Computed values

According to optB88-vdW+SOC, MnNi₃S₄ (No. 215) (same cell size and shape as ZnNi₃S₄) has an electronic density of states near the Fermi level (within about 0.2 eV) of 0.594 states/eV per atom.

At the r2SCAN+rVV10 level, GeSi₃C₃Sn (No. 156) (-3% [0001] uniaxial strain) shows an electronic density of states near the Fermi level (within about 0.4 eV) of 0.099 states/eV per atom.